First-principles data

r2SCAN run on orthorhombic Al3As4Ga5Sb4 [No. 38], -3% axial strain in the [100] direction finished: lowest optical phonon at the zone centre (negative if imaginary) = 50.88 cm⁻¹
WC run on hexagonal Ga3Ni2Sr [No. 191] finished: formation energy = -0.41 eV/atom
HSE06 run on tetragonal Al2BaNiZn [No. 107] finished: bulk modulus = 39 GPa
r2SCAN+rVV10 run on Mn3CoB2 [Fmm2] finished: net magnetic moment = 1.29 μB/atom